* clean copper (111) surface, RuO4 adsorbed on a full inhibitor layer of butyl(dimethylamino)dimethylsilane (bound by SiMe2(nBu)(NMe2) → SiC8H20N* + ½ H2; 1.3 per nm²), less one molecule per cell,, 1.48 nm² slab cell, gas phase at 10 Pa: transition-state theory on rev-vdW-DF2//r²SCAN+rVV10 (remark: not checked against measurements; a better pose may have been missed; with estimated vibrations) log10 of the equilibrium fractional coverage by the intact molecule, ignoring reactions (250 °C) 0.0
* α-cristobalite SiO2(101) with 4.9 single silanols per nm², HfCl4 adsorbed on a full inhibitor layer of (dimethylamino)trimethylsilane (bound by SiMe3(NMe2) + H* → SiC3H9* + C2H7N; 2.5 per nm²), 1.63 nm² cell, gas at 10 Pa: transition-state theory on optB88-vdW//r²SCAN+rVV10 (remark: not checked against measurements; with estimated vibrations) log10 of the equilibrium fractional coverage by the intact molecule, ignoring reactions (250 °C) -8.6
* Mo(110), with half a layer of O in threefold hollows (2×1), tricarbonyl(trimethylenemethane)ruthenium adsorbed on a full inhibitor layer of butanethiol (bound by BuSH → C4H9S* + ½ H2; 5.0 per nm²), less one molecule per cell,, 1.82 nm² cell, gas at 10 Pa: transition-state theory on r²SCAN+rVV10 (remark: not checked against measurements; the reference layer relaxed to a lower form; with estimated vibrations) log10 of the equilibrium fractional coverage by the intact molecule, ignoring reactions (250 °C) -9.9
* hydroxylated m-HfO2(-111) (2.3 terminal OH/nm², 2.3 bridging OH/nm²), tricarbonyl(trimethylenemethane)ruthenium adsorbed, 1.31 nm² slab cell, gas phase at 10 Pa: transition-state theory on r²SCAN+rVV10 (remark: not checked against measurements) log10 of the equilibrium fractional coverage by the intact molecule, ignoring reactions (250 °C) -5.5
* bare (100) face of TiN, bis(ethylcyclopentadienyl)ruthenium adsorbed on a full inhibitor layer of 1,3-diisopropylimidazol-2-ylidene (bound by IiPr → C9H15N2* + ½ H2; 1.7 per nm²), 1.78 nm² slab cell, gas phase at 10 Pa: transition-state theory on optB88-vdW//r²SCAN+rVV10 (remark: not checked against measurements; with estimated vibrations) log10 of the equilibrium fractional coverage by the intact molecule, ignoring reactions (250 °C) -4.0
* clean ruthenium (0001) surface, (cyclopentadienyl)tris(dimethylamido)hafnium adsorbed on a full inhibitor layer of octylphosphonic acid (bound by OctPO3H2 → PC8H18O3* + ½ H2; 5.7 per nm²), 1.57 nm² slab cell, gas phase at 10 Pa: transition-state theory on r²SCAN+rVV10 (remark: not checked against measurements; with estimated vibrations) log10 of the equilibrium fractional coverage by the intact molecule, ignoring reactions (250 °C) -11.3
* hydroxylated monoclinic ZrO2(-111), with 4.5 bridging OH per nm², carrying the product of O-H* + Ru(PhEt)(Et-chd) → O-Ru(PhEt)(Et-chd·H)*, H2 adsorbed, 1.33 nm² slab cell, gas phase at 10 Pa: transition-state theory on ωB97M-V//r²SCAN+rVV10 (remark: not checked against measurements) log10 of the equilibrium fractional coverage by the intact molecule, ignoring reactions (250 °C) -7.0
* clean tungsten (110) surface, tetraisopropoxohafnium adsorbed on a full inhibitor layer of aniline (bound by aniline → C6H6N* + ½ H2; 2.7 per nm²), less one molecule per cell,, 1.48 nm² slab cell, gas phase at 10 Pa: transition-state theory on optB88-vdW//r²SCAN+rVV10 (remark: not checked against measurements; with estimated vibrations) log10 of the equilibrium fractional coverage by the intact molecule, ignoring reactions (250 °C) -4.8
* Si(100)-(2×1), with one NH2 and one H on each dimer, and every NH2 on the same side of the row, bis(cyclopentadienyl)ruthenium adsorbed, 1.18 nm² cell, gas at 10 Pa: transition-state theory on r²SCAN+rVV10 (remark: not checked against measurements) log10 of the equilibrium fractional coverage by the intact molecule, ignoring reactions (250 °C) -6.8
* clean cobalt (0001) surface, bis(cyclopentadienyl)cobalt adsorbed on a full inhibitor layer of acetic acid (bound by AcOH → C2H3O2* + ½ H2; 6.8 per nm²), 1.47 nm² slab cell, gas phase at 10 Pa: transition-state theory on r²SCAN+rVV10 (remark: not checked against measurements; with estimated vibrations) log10 of the equilibrium fractional coverage by the intact molecule, ignoring reactions (250 °C) -9.9
* hydroxylated (0001) face of hexagonal wurtzite ZnO with OH in bridging positions at 5.6 groups per nm², tricarbonyl(2,3-dimethylbutadiene)ruthenium adsorbed, 1.08 nm² slab cell, gas phase at 10 Pa: transition-state theory on optB88-vdW//r²SCAN+rVV10 (remark: not checked against measurements; a lower, reacted state exists; the polar slab has an unscreened field) log10 of the equilibrium fractional coverage by the intact molecule, ignoring reactions (250 °C) -6.5
* native oxide of Co metal (wurtzite CoO(0001) model, 5.7 bridging OH groups per nm²), tetrakis(dimethylamido)hafnium adsorbed on a full inhibitor layer of bis(dimethylamino)dimethylsilane (bound by SiMe2(NMe2)2 + H* → SiC4H12N* + C2H7N; 2.8 per nm²), 1.40 nm² slab cell, gas phase at 10 Pa: transition-state theory on r²SCAN+rVV10 (remark: not checked against measurements; with estimated vibrations) log10 of the equilibrium fractional coverage by the intact molecule, ignoring reactions (250 °C) -9.8
* hydrogen-passivated Si0.5Ge0.5(100)-(2×1) surface with a single H on every dimer atom, bis(cyclopentadienyl)ruthenium adsorbed, 1.22 nm² slab cell, gas phase at 10 Pa: transition-state theory on optB88-vdW//r²SCAN+rVV10 (remark: not checked against measurements; one random arrangement of the alloy) log10 of the equilibrium fractional coverage by the intact molecule, ignoring reactions (250 °C) -6.4
* amorphous Si3N4 surface with 4.3 NH2 nm⁻² and 4.3 NH nm⁻², MoCl5 adsorbed on a full inhibitor layer of butyltrihydroxysilane (bound by Si(nBu)(OH)3 + NH2* → SiC4H11O3* + NH3; 3.4 per nm²), 1.16 nm² slab cell, gas phase at 10 Pa: transition-state theory on rev-vdW-DF2//r²SCAN+rVV10 (remark: not checked against measurements; its electronic state is in doubt; one patch of a glass that a learned potential made; the slab has a lower form; with estimated vibrations) log10 of the equilibrium fractional coverage by the intact molecule, ignoring reactions (400 °C) -9.3
* model native oxide of Cu: Cu2O(100), bridging OH coverage 5.6 per nm², bis(acetylacetonato)dioxomolybdenum adsorbed, 1.43 nm² slab cell, gas phase at 10 Pa: transition-state theory on r²SCAN+rVV10 (remark: not checked against measurements; crowded by its periodic images) log10 of the equilibrium fractional coverage by the intact molecule, ignoring reactions (250 °C) -1.1
* hydroxylated rutile SnO2(110) carrying 4.7 terminal OH per nm² and 4.7 bridging OH per nm², bis(ethylcyclopentadienyl)ruthenium adsorbed on a full inhibitor layer of (dimethylamino)trimethylsilane (bound by SiMe3(NMe2) + H* → SiC3H9* + C2H7N; 2.3 per nm²), less one molecule per cell,, 1.29 nm² slab cell, gas phase at 10 Pa: transition-state theory on rev-vdW-DF2//r²SCAN+rVV10 (remark: not checked against measurements; sensitive to the slab's thickness; with estimated vibrations) log10 of the equilibrium fractional coverage by the intact molecule, ignoring reactions (250 °C) -6.4